SevenNet-l3i5 (machine-learned potential) predicts that Na₃SeO₄F (I4/mcm, No. 140) (remark: without LO-TO splitting) has a highest optical phonon frequency at Γ of 871 cm-1. MACE-MPA-0 (machine-learned potential) predicts that Pt₄CuAl₅ (P4/mmm, No. 123) (remark: without LO-TO splitting) has a highest optical phonon frequency at Γ of 331 cm-1. MACE-MPA-0 (machine-learned potential) predicts that ordered Sr₀.₅Ca₀.₅S₂ (C2/m, No. 12) (remark: without LO-TO splitting) has a highest optical phonon frequency at Γ of 454 cm-1. PBEsol predicts that La₃Ag₃Si₂Ge (P6̄2m, No. 189) (remark: without LO-TO splitting) has a highest optical phonon frequency at Γ of 251 cm-1. SevenNet-l3i5 (machine-learned potential) gives FeZn₅Cd (Ama2, No. 40) (remark: without LO-TO splitting) a highest optical phonon frequency at Γ of 263 cm-1. PET-MAD-S 1.6 (machine-learned potential) predicts that ordered Ti₂Te₂.₅S₀.₅ (C2/m, No. 12) (remark: without LO-TO splitting) has a highest optical phonon frequency at Γ of 387 cm-1. PET-OMat-S (machine-learned potential) predicts that Zr₃Pt₂NiSi₃ (P3m1, No. 156) (remark: without LO-TO splitting) has a highest optical phonon frequency at Γ of 300 cm-1. r²SCAN predicts that plutonium (Fddd, No. 70) (remark: doubtful; without LO-TO splitting) has a highest optical phonon frequency at Γ of 217 cm-1.